First-principles data

CuAl7 in #166, (11-20) facet, 5.7-Å-thick slab by PBE -> average distance from each atom to its closest neighbor 2.674 angstrom, slab thickness between the outermost nuclei 4.297 angstrom, shortest nearest-neighbor distance 2.474 angstrom